Simulation summary

According to RPBE, a near-interface Si dangling-bond defect backed by one Si and two O in SiO2 on Si(001) (model 2) (0.9 Å into the amorphous SiO2 from interface 1, total charge 0, reaction: Si• + HCl → Si-Cl + H) (remark: one path at one site in one model; a route with other bond changes is lower; not checked against measurements) has an apparent activation energy relative to the separated neutral dangling bond and gas-phase HCl of 1.08 eV.
According to DFT-HSE06, a Ga dangling bond (backed by three N) near the interface of SiO2 on the polar faces of GaN (0.7 Å into the GaN from interface 1, the Ga face, (0001), of GaN against SiO2, total charge 0, reaction: among the atoms of Ga• + HCl, a step that breaks O-H and forms Ga-Cl) (remark: one path at one site in one model; a more direct path may be much lower; an end point may not be fully relaxed; not checked against measurements) has an apparent activation energy relative to the separated neutral dangling bond and gas-phase HCl of 0.86 eV.
At the HISS level, a Si dangling bond with two C back-bonds and one N back-bond near the nitridated SiO<sub>2</sub>/4H-SiC(11-20) interface (0.6 Å into the 4H-SiC from interface 1, total charge 0, reaction: Si• + HCl → Si-Cl + H) (remark: one path at one site in one model; not checked against measurements) shows an apparent activation energy relative to the separated neutral dangling bond and gas-phase HCl of 0.93 eV and a reaction energy at infinite separation of reactants and products of 0.04 eV.
At the HISS level, a Si dangling bond back-bonded to three N atoms near the interface of Si3N4 on the polar faces of Al0.25Ga0.75N (1.0 Å into the amorphous Si3N4 from interface 2, the N face, (000-1), of Al0.25Ga0.75N against Si3N4, total charge 0, reaction: among the atoms of Si• + HCl, a step that breaks N-Si and Si-H and forms N-H and Si-Cl) (remark: one path at one site in one model; a more direct path may be much lower; the dangling bond's spin starts on another atom; not checked against measurements) shows an apparent activation energy relative to the separated neutral dangling bond and gas-phase HCl of 1.21 eV.
At the HISS level, a Si dangling bond (backed by two Ge and one Si) near the interface of HfO2/SiO2 on Si0.75Ge0.25(001) strained to Si (0.6 Å into the Si0.75Ge0.25 from interface 4, the lower (001) face of Si0.75Ge0.25 against SiO2, total charge 0, reaction: Si• + HCl → Si-Cl + H) (remark: one path at one site in one model; a route with other bond changes is lower; the released atom ends up bonded, not free; not checked against measurements) shows an apparent activation energy relative to the separated neutral dangling bond and gas-phase HCl of 2.02 eV.